{"compound": "Hf4TlPbB6", "space_group": "P3m1", "method": "DFT-r2SCAN", "bulk modulus [GPa]": 127}
{"compound": "Ba13W10O39", "space_group": "R-3m", "method": "DFT-r2SCAN", "bulk modulus [GPa]": 118}